Calculated properties

Task: estimate the HSE03 result for a (001) film of Ba3Au2Ge4 (about 9 Å thick (on the ordered crystal's own axes)).
Answer: work function 3.28 eV

Q: What does GGA-PBEsol give for a neutral N interstitial in ScIn6GaN8 [C2/m] (32-atom cell) (remark: doubtful)?
A: The total spin moment per cell is 0.498 Bohr magnetons and the maximum spin magnetic moment on a single atom is 0.086 Bohr magnetons.

Task: estimate the rVV10 result for Cr substituting for Ge in orthorhombic CuGeO3 [Pmma] (1 in 6) (remark: not the ground state; doubtful: two programs disagree under rVV10).
Answer: total spin moment per cell 6 Bohr magnetons

Q: What does HSE06 give for rhombohedral TaNb4VN6 [R3, No. 146]?
A: The DOS within ~0.4 eV of E_F is 0.145 states/eV per atom.

Q: What does LDA give for a rhombohedral ordered K0.5Na0.5HgBr3(11-20) slab [R-3, No. 148] (slab thickness = 7.1 Å) (remark: doubtful: it includes the strain energy of another functional's geometry)?
A: The surface energy per unit area is 0.25 J m-2.

Q: What does HSE06 give for a neutral Zn vacancy (V_Zn) in hexagonal Sc3Cu2Zn3 [P-62m, No. 189] (24-site supercell, all Δμ = 0 relative to the elemental phases) (remark: doubtful: it includes the strain energy of another functional's geometry)?
A: The E_f is 1.42 eV.

Task: estimate the MACE-MPA-0 (machine-learned potential) result for a tetragonal Ti2Ni2CuAl5(100) slab [P4/mbm, No. 127] (slab thickness = 8.7 Å).
Answer: surface energy per unit area 1.82 J m-2

As measured, undoped MgSiO3 (enstatite, Pbca) has a band gap of 8.8 eV (300 K, normal-incidence specular reflectance).
Task: estimate the mTASK result for a Zr atom occupying a Mg lattice site (Zr_Mg) in MgSiO3 post-perovskite [Cmcm, No. 63] (1 out of 12).
Answer: theoretical widest DOS gap near the Fermi level E_F 5.635 eV and theoretical occupied-unoccupied gap 2.034 eV

Task: estimate the LDA result for Bi substituting for As (site 2 of 2) in orpiment (As2S3) [P21/c] (1 in 16) (remark: doubtful: it includes the strain energy of another functional's geometry).
Answer: ΔE_sub -0.25 eV

Q: What does r²SCAN give for a Sn atom occupying an In lattice site (Sn_In) in monoclinic Na5InS4 [P21/m, No. 11] (1 out of 4)?
A: The ΔE_sub is 1.58 eV.

Task: estimate the optB88-vdW result for the (10-10) surface of Co2AuCuSn4 [P-3m1] (10.5 Å film).
Answer: DOS within ~0.2 eV of E_F 0.748 states/eV per atom

Task: estimate the HSE06 result for a tetragonal ordered Mg0.75Zn0.25O(100) slab [P4/nmm, No. 129] (slab thickness = 7.5 Å).
Answer: CBM depth below vacuum 2.69 eV

Q: What does r²SCAN give for Zn substituting for Al (next to 6 Al and 6 Co) in Co2NiAl [R3m] (12.5% Zn)?
A: The DOS within ~0.4 eV of E_F is 0.759 states/eV per atom, the spin polarization near the Fermi level is -51.74 %, the total spin moment per cell is 30.49 Bohr magnetons and the maximum spin magnetic moment on a single atom is 1.967 Bohr magnetons.

Task: estimate the HSE06 result for the (100) surface of Cd2HgSSe2 [Cmc21] (12.8 Å film).
Answer: surface energy per unit area 0.27 J m-2

Task: estimate the HSE06 result for an orthorhombic K2TlBr3(001) slab [Immm, No. 71] (slab thickness = 13.9 Å).
Answer: ionization potential (IP) 5.57 eV

Q: What does r²SCAN give for AmP [Fm-3m]?
A: The heat of formation is -1.41 eV per atom.

Task: estimate the HSE06 result for a hexagonal Y3NiIn5(10-10) slab [P-62m, No. 189] (slab thickness = 6.4 Å) (remark: doubtful).
Answer: DOS within ~0.2 eV of E_F 0.659 states/eV per atom

Q: What does HSE06 give for Pt substituting for Ru in MgLa4Ru [F-43m] (1 in 4) (remark: doubtful: it includes the strain energy of another functional's geometry)?
A: The ΔE_sub is -1.87 eV.

Q: What does LDA give for a Sn atom occupying an In lattice site (Sn_In) in trigonal Ge2BiInTe5 [P3m1, No. 156] (1 out of 4)?
A: The DOS within ~0.4 eV of E_F is 0.295 states/eV per atom.

Task: estimate the HSE06 result for YMo2W2Cu3O12 [C2/m].
Answer: heat of formation -1.71 eV per atom

Task: estimate the rev-vdW-DF2 result for monoclinic NbMo2SSe5 [Cm, No. 8].
Answer: DOS within ~0.4 eV of E_F 0.394 states/eV per atom

Q: What does GGA-PBEsol give for a tetragonal Zr4RhGe(100) slab [I422, No. 97] (slab thickness = 13.1 Å)?
A: The theoretical electronic band gap is 0.00 eV.

Task: estimate the GGA-PBEsol result for a trigonal BaCuO2(10-10) slab [P3121, No. 152] (slab thickness = 16.3 Å).
Answer: surface energy per unit area 0.69 J m-2

Task: estimate the HSE06 result for an orthorhombic Mg2RhNiSb2(010) slab [Ibam, No. 72] (slab thickness = 12.4 Å).
Answer: theoretical electronic band gap 0.00 eV